Calculated properties

- BaNiAs (space group P63/mmc): DFT-PBEsol average volume per atom 23.0 Å³/atom
- EuOs2P2 (space group I4/mmm), face: (0 0 1): r²SCAN, with faces that a learned potential relaxed and DFT didn't 5 nm particle formation energy from slabs optimized with a machine learning potential rather than DFT -0.564 eV atom⁻¹
- YMgSi4N7 (space group P63): PBEsol, at the excited state's structure E_CBM − E(Ce³⁺ 5d) 0.96 eV
- K2NiF4-type potassium tetrafluorozincate: r²SCAN+U, scaled to measurement Mn²⁺ emission energy (r2SCAN+U) 2.03 eV